Calculated properties

Within GW (G0W0@PBE), ordered GeS0.5Se1.5 (C2, no. 5) (+2% (100) biaxial strain) is found to have a calculated band gap E_g of 2.79 eV.